According to r2SCAN, Ti3Cu (Pm-3m) has a crystal density of 5.527 g/cc, a mean nearest-neighbour distance of 2.802 Å, a unit-cell edge length a of 3.963 Å and a ⟨d⟩ from the Ti site to its 12 NNs of 2.802 Å. According to MACE-MPA-0 (machine-learned potential), tetragonal Ta2Ag9Ni (I4/mmm) (ordering with I4/mmm symmetry, 56% of pairs unlike) has a volume per atom of 18 Å3/atom. At the optB88-vdW level, rhombohedral Ni2ZrSnO6 (R3) (ISPIN = 1) (remark: doubtful: it includes the strain energy of another functional's geometry) shows a total energy minus that of the run with ferromagnetic starting moments of 416.5 meV per Ni atom. According to r2SCAN, RuPt (P4/mmm) has a unit-cell edge length a of 2.714 Å, a c lattice constant of 3.908 Å, a crystal density of 17.08 g/cc, a mean nearest-neighbour distance of 2.714 Å, a minimum first-shell coordination distance d_min of Pt of 2.714 Å and a maximum first-shell Pt–neighbour separation r_max of 2.739 Å. According to SevenNet-0 (machine-learned potential), InGaAlSb3 (P1) (Cm order) has a volume per atom of 28 Å3/atom. According to r2SCAN+D3(BJ), rhombohedral zirconium(IV) telluride (ZrTe2) (R-3m) has a D(E) averaged from about 0.2 eV below to about 0.2 eV above EF of 0.218 states/eV per atom, an average Fermi velocity of 4.319 10⁵ m/s, an arithmetic mean of the Voigt and Reuss shear moduli of 12.86 GPa, an E_VRH of 32.94 GPa, a C11 of 69.90 GPa and a C12 of 14.68 GPa. At the SevenNet-0 (machine-learned potential) level, CuIr7 (Fm-3m) shows an E_f of 0.1 eV/atom. At the SevenNet-l3i5 (machine-learned potential) level, trigonal Ac2NOCl (P3m1) shows a volume per atom of 24 Å3/atom. According to r2SCAN+rVV10, trigonal V2MoSe2Te4 (P3m1) (lattice fixed to that of Nb2MoSe2Te4) has a magnetic moment per atom of 0.2 μB per atom. At the r2SCAN level, orthorhombic MgMoMn2B4 (Pmmm) shows an E_f of -0.2 eV/atom. According to r2SCAN, tetragonal Pd9NiAg2 (P4/mmm) (ε_biax = -2% in the (001) plane) has a D(E) averaged from about 0.4 eV below to about 0.4 eV above EF of 1.039 states/eV per atom and a spin polarization around the Fermi energy of -31.20 %. According to WC, monoclinic La3Si4Sn2 (C2/m) has a D(E) averaged from about 0.2 eV below to about 0.2 eV above EF of 0.559 states/eV per atom. According to SevenNet-l3i5 (machine-learned potential), tetragonal Mo2NbGe2 (P4/mbm) has an E_f of -0.2 eV/atom. At the evGW@r2SCAN level, rhombohedral Al7PAs2Sb4 (R3m) shows a calculated minimum direct band gap of 1.446 eV. According to PET-OMat-S (machine-learned potential), Y2IrCo3 (R-3m) has a lowest ω_opt(Γ) (< 0 if imaginary) of 90.09 cm-1. At the optB88-vdW level, Mn2CoMg (F-43m) (remark: not the ground state) shows a magnetic moment per atom of 1.9 μB per atom.